Calculated properties

According to DFT (PBEsol), CdMnTe2 (space group Pmm2) (on the lattice of CdZnTe2) has a D(E) averaged from about 0.4 eV below to about 0.4 eV above EF of 0.273 states/eV per atom, a degree of spin polarisation around EF of -54.87 % and a max. atomic spin moment ms of 4.340 Bohr magnetons.
At the PBEsol+D3 level, MgZn2O3 (space group I-4m2) (-1.5% equibiaxial strain in (110)) shows a V/N of 11.7 A^3/atom.
At the r2SCAN meta-GGA level, Zr2InN (space group P63/mmc) (+0.75% uniaxial strain along [0001]) shows a D(E) averaged from about 0.2 eV below to about 0.2 eV above EF of 0.401 states/eV per atom, an elastic strain energy of 0.563 meV atom⁻¹ and a stress along the uniaxial loading direction (positive for tension) of 1.312 GPa.
At the optB86b-vdW+U level, MnNiPdO6 (space group P312) shows a hole effective mass mh* harmonically averaged over directions of 1.268 mₑ and a max. atomic spin moment ms of 3.195 Bohr magnetons.
According to HSE06 hybrid DFT, Ti2MoAl3 (space group Cmmm) has a D(E) averaged from about 0.2 eV below to about 0.2 eV above EF of 0.545 states/eV per atom.
At the mBEEF level, KNi2Se2 (space group I4/mmm) (at 8 GPa) shows a D(E) averaged from about 0.2 eV below to about 0.2 eV above EF of 0.917 states/eV per atom.
At the vdW-DF2 level, Au2AsPSe8 (space group C2) shows a V/N of 30.4 A^3/atom.
At the HSE06 hybrid DFT level, CdZn3SeS2Te (space group Cm) shows a calculated energy gap of 1.27 eV.
At the BEEF-vdW level, AuGeTe4 (space group C2/m) (+1.2% equibiaxial strain in (010)) shows a D(E) averaged from about 0.2 eV below to about 0.2 eV above EF of 0.532 states/eV per atom, an elastic strain energy of 0.932 meV atom⁻¹ and an average in-plane normal stress (+ tensile, − compressive) of 0.376 GPa.
According to DFT-LDA, Ba2MgWO6 (space group Fm-3m) (on the lattice of Ba2CdWO6) has a mean electronic dielectric constant ε∞ of 4.506, a mean long-wavelength refractive index of 2.123 and a linear birefringence (e-ray index minus o-ray index) of 0.000.
At the SevenNet-0 (machine-learned potential) level, ZrPt2Cu (space group I4/mmm) (lattice parameters set to TiPt2Cu values) shows a lowest zone-centre optic mode frequency (negative when imaginary) of 120.2 cm⁻¹.
At the r²SCAN+D4 level, In3AlAs4 (space group R3m) (+2.4% [11-20] uniaxial strain) shows an elastic strain energy of 3.954 meV atom⁻¹ and a stress along the uniaxial loading direction (positive for tension) of 1.955 GPa.
At the r²SCAN+rVV10+SOC level, CdZn3TeSSe2 (space group Amm2) (remark: doubtful: it includes the strain energy of another functional's geometry) shows a formation energy per atom of -0.68 eV atom⁻¹.
At the DFT (PBEsol) level, BaLaZn3In (space group P3m1) shows a cell parameter a of 4.757 Å, a lattice constant c of 7.924 Å, a ρ of 6.278 g/cm^3 and a mean nearest-neighbour distance of 2.943 Å.
At the r2SCAN meta-GGA level, SrMgAg5 (space group I-4m2) (+1.5% [001] uniaxial strain) shows a D(E) averaged from about 0.2 eV below to about 0.2 eV above EF of 0.372 states/eV per atom, an elastic strain energy of 1.233 meV atom⁻¹ and a stress along the uniaxial loading direction (positive for tension) of 1.273 GPa.
At the HSE06+D3(BJ) level, BeZnS2 (space group P-4m2) (at 3 GPa) shows a calculated direct gap Eg,dir of 4.109 eV.